Cs6Cu2F9 [Cm] was studied in DFT-PBE, where its density equals 4.11 g cm⁻³, its ΔE vs. competing phases equals 52 meV/atom and its energy of cohesion equals 3.56 eV/atom. Within DFT-r2SCAN, Na2CaGe [Pmmn] is found to have a density of 2.49 g cm⁻³, a ΔE vs. competing phases of 69 meV/atom and an energy of cohesion of 2.34 eV/atom.